Calculated properties

glassy InGaZnO4, O atom (bonded to 2 In and 2 Ga; to 2 In and 1 Ga without the defect; 2.24 Å from the defect) at an O vacancy (charge 0; the missing O was bonded to 2 Ga and 1 Zn; nearest metals Ga at 1.6 Å, Zn at 1.6 Å, Ga at 1.7 Å, Zn at 3.1 Å and In at 3.3 Å)
functional: r2SCAN
remark: such values missed their lab check; a learned potential made the glass
¹⁷O C_Q: 3.67 MHz
electric field gradient asymmetry parameter: 0.23